DFT results

| Formula | Symmetry | Case | Theory | Remark | Result | measured |
|---|---|---|---|---|---|---|
| Si5CGe4 | R3m | uniaxial strain ε = +2% along [0001] | PBEsol | - | mean density of states in a window of roughly ±0.2 eV centred on E_F 0.106 states/eV per atom; strain energy E_s 4.498 meV atom⁻¹; uniaxial stress (+ tensile, − compressive) 3.771 GPa | - |
| Ba2TiRuO6 | P4/mmm | at 6 GPa | r2SCAN | - | mean density of states in a window of roughly ±0.2 eV centred on E_F 0.141 states/eV per atom; spin polarization around the Fermi energy -78.19 % | - |
| Co2HfSi2 | I4/mmm | - | r2SCAN | - | mean density of states in a window of roughly ±0.2 eV centred on E_F 0.425 states/eV per atom | - |
| Ge2C | Imma | - | PBE | - | mean density of states in a window of roughly ±0.2 eV centred on E_F 0.358 states/eV per atom | - |
| TiBiAl2O6 | P4/mmm | - | PBEsol | - | mean density of states in a window of roughly ±0.2 eV centred on E_F 0.280 states/eV per atom; spin polarization around the Fermi energy 99.82 %; largest atomic spin magnetic moment 0.984 Bohr magnetons | - |
| PrCuAl3 | I4mm | [110]–[001] shear strain: +0.75% | PBEsol | - | mean density of states in a window of roughly ±0.2 eV centred on E_F 1.761 states/eV per atom; spin polarization around the Fermi energy 82.31 %; largest atomic spin magnetic moment 1.930 Bohr magnetons; strain energy E_s -1.824 meV atom⁻¹; τ 0.441 GPa | - |
| Si4Ge3C | P-43m | +3% biaxial strain in the (111) plane, other dimensions held | PBEsol | doubtful | mean density of states in a window of roughly ±0.2 eV centred on E_F 0.074 states/eV per atom | - |
| hexagonal niobium diboride | - | - | r2SCAN | - | mean density of states in a window of roughly ±0.2 eV centred on E_F 0.322 states/eV per atom; avg. Fermi velocity v_F 8.589 10⁵ m/s; isotropic shear modulus μ (Hill approximation) 211.2 GPa; VRH Young's modulus 512.2 GPa; C11 609.5 GPa; C12 127.5 GPa | Young's modulus 637.43 GPa (293 K) |
| MnCoPt4Al2 | R-3m | - | LDA | - | mean density of states in a window of roughly ±0.2 eV centred on E_F 0.985 states/eV per atom; spin polarization around the Fermi energy -55.99 %; largest atomic spin magnetic moment 3.542 Bohr magnetons | - |
| TaZrCN | P3m1 | uniaxial strain ε = +2.4% along [1-100] | r2SCAN+D3(BJ)-ATM | - | mean density of states in a window of roughly ±0.2 eV centred on E_F 0.676 states/eV per atom; avg. Fermi velocity v_F 2.951 10⁵ m/s; strain energy E_s 8.515 meV atom⁻¹; uniaxial stress (+ tensile, − compressive) 9.809 GPa | - |
| Te (tellurium) | Pm-3m | - | PBEsol | - | mean density of states in a window of roughly ±0.2 eV centred on E_F 0.541 states/eV per atom; avg. Fermi velocity v_F 16.17 10⁵ m/s; C44 1.37 GPa | - |
| Ti2Nb3N5 | P-6m2 | +1.6% (0001) biaxial strain, out-of-plane dimension fixed | LDA | - | mean density of states in a window of roughly ±0.2 eV centred on E_F 0.507 states/eV per atom; strain energy E_s 11.85 meV atom⁻¹; average in-plane normal stress (+ tensile, − compressive) 11.75 GPa | - |